Computed values

Task: estimate the transition-state theory on r²SCAN+rVV10 (no better than guessing on published processes) result for the initial uptake of RuO4 with no inhibitor on bare Ru(0001) versus hydroxylated wurtzite ZnO(0001), with 5.6 bridging OH per nm² (precursor at 10 Pa) (remark: this method missed its lab check on sticking probabilities; first steps on ideal surfaces, not a film's selectivity; the limits are for a further step that takes 1 s or no time; this approach missed its lab check on selectivity; uptake on Ru(0001) may be too high; uptake on ZnO is rough).
Answer: lower limit of log10 of the uptake rate on Ru(0001) over that on ZnO (150 °C) 0.0, lower limit of log10 of the uptake rate on Ru(0001) over that on ZnO (250 °C) 0.0, lower limit of log10 of the uptake rate on Ru(0001) over that on ZnO (350 °C) 0.0, upper limit of log10 of the uptake rate on Ru(0001) over that on ZnO (150 °C) 4.1, upper limit of log10 of the uptake rate on Ru(0001) over that on ZnO (250 °C) 6.5 and upper limit of log10 of the uptake rate on Ru(0001) over that on ZnO (350 °C) 8.1